Compound & Case & Theory & Remark & Segregation energy ΔE$_{seg}$ from a bulk Mo substitutional site (negative if bound) [eV] \\
\hline
Au at the Σ19 (116)[1-10] symmetric tilt grain boundary in bcc Mo & substituting for Mo 0.9 Å from the boundary plane, one solute atom per 0.61 nm² & r²SCAN & this method missed its lab check & -0.97 \\